## In4Se3S in Pm-3m, +1.5% uniaxial strain along [111]
DFT (r2SCAN) results
near-Fermi-level density of states (DOS, window half-width ≈ 0.2 eV): 0.477 states/eV per atom
energy difference ΔE with respect to the unstrained lattice: 0.535 meV atom⁻¹
uniaxial stress (+ tensile, − compressive): 0.573 GPa

## LaAlRu in Imma, +2.25% biaxial strain in the (001) plane
LAK results
near-Fermi-level density of states (DOS, window half-width ≈ 0.2 eV): 0.569 states/eV per atom

## Ti₂CrN₃ in P3̄m1, on the lattice of Ti2MoN3
WC results
near-Fermi-level density of states (DOS, window half-width ≈ 0.2 eV): 0.508 states/eV per atom
spin polarisation of the electronic states near the Fermi level: 15.46 %
largest on-site spin moment: 2.220 Bohr magnetons

## AlWMo₂ in P2/m, +1.6% biaxial strain in the (100) plane, other dimensions held
DFT-PBE results
near-Fermi-level density of states (DOS, window half-width ≈ 0.2 eV): 0.694 states/eV per atom
average electron speed at the Fermi level: 4.058 10⁵ m/s

## Ge₂VSbTe₅ in P3m1, -0.5% uniaxial strain along [11-20]
rev-vdW-DF2 results
near-Fermi-level density of states (DOS, window half-width ≈ 0.2 eV): 0.446 states/eV per atom
spin polarisation of the electronic states near the Fermi level: 90.67 %
largest on-site spin moment: 2.105 Bohr magnetons
energy difference ΔE with respect to the unstrained lattice: 0.149 meV atom⁻¹
uniaxial stress (+ tensile, − compressive): -0.284 GPa

## CaHgBiF in P4/nmm, on the lattice of CaCdBiF
optB88-vdW results
near-Fermi-level density of states (DOS, window half-width ≈ 0.2 eV): 0.125 states/eV per atom

## LiPtIn2 in Fm-3m
vdW-DF results
near-Fermi-level density of states (DOS, window half-width ≈ 0.2 eV): 0.259 states/eV per atom
average electron speed at the Fermi level: 10.68 10⁵ m/s
modulus of rigidity (Hill average): 20.75 GPa
Hill-averaged Young's modulus: 56.39 GPa
c11: 77.55 GPa
c12: 61.10 GPa

## HfTiB4 in P6/mmm
DFT (r2SCAN) results
near-Fermi-level density of states (DOS, window half-width ≈ 0.2 eV): 0.120 states/eV per atom

## Hf4Si3Ge in Cmmm, on the lattice of Ti4Si3Ge
DFT-PBE results
near-Fermi-level density of states (DOS, window half-width ≈ 0.2 eV): 0.329 states/eV per atom

## TaRu in P4/mmm, -1% biaxial strain in the (001) plane
DFT-PBEsol results
near-Fermi-level density of states (DOS, window half-width ≈ 0.2 eV): 0.999 states/eV per atom
average electron speed at the Fermi level: 5.023 10⁵ m/s

## MoReS₂Se₂ in Cm, +1.6% biaxial strain in the (100) plane, other dimensions held
DFT-PBE results
near-Fermi-level density of states (DOS, window half-width ≈ 0.2 eV): 0.469 states/eV per atom

## Ag₆ZnAl in P4/mmm, on the lattice of Ag6ZnIn
DFT (LDA) results
remark: doubtful: the k-mesh, or the interpolation on it, may be too coarse
near-Fermi-level density of states (DOS, window half-width ≈ 0.2 eV): 0.317 states/eV per atom